- TiS2/α-In2Se3 monolayer (tetrahedral In down): r²SCAN+rVV10 unrelaxed work of separation 0.244 J/m², spacing 3.32 Å, work function of the contact 5.92 eV, change of vacuum level on adding the sheet 0.729 eV
- V (100)/WSe2 monolayer: r²SCAN+rVV10 (remark: the sheet didn't stay whole) unrelaxed work of separation 1.95 J/m², spacing 2.33 Å, work function of the contact 3.89 eV, change of vacuum level on adding the sheet 0.324 eV
- monolayer BiOCl on Mo(111): r²SCAN+rVV10 (remark: the sheet didn't stay whole) unrelaxed work of separation 0.803 J/m², spacing 2.33 Å, work function of the contact 4.08 eV, change of vacuum level on adding the sheet 0.0178 eV
- Ti2CCl2/PbI2 monolayer: r²SCAN+rVV10 unrelaxed work of separation 0.175 J/m², spacing 3.53 Å, work function of the contact 4.88 eV, change of vacuum level on adding the sheet 0.0260 eV